Computed values

When K2HgSnTe4 (I-42m) is calculated with r²SCAN, on the structure from HSEsol, of the electrons alone, at long wavelengths, the index of refraction computed with r²SCAN is 2.807 and the birefringence Δn (r2SCAN) is 0.594.